VMgO3 [Cmcm] by DFT-HSE06 → theoretical least direct gap 4.25 eV